Simulation summary

| compound | system | functional | remark | Bader charge on the reacting Si in the TS [e] |
|---|---|---|---|---|
| (101) surface of α-cristobalite SiO₂ with a single-silanol density of 4.9 nm⁻² | etch step (*O)Si(OH)3 + H2O(g) → *OH + Si(OH)4(g) (H2O breaking the last Si-O back bond, with a neighbouring group of the surface as the proton's relay; once the site has reacted with 2 H2O), 1.63 nm² supercell | r2SCAN+rVV10 | charges from the smooth valence density | 3.22 |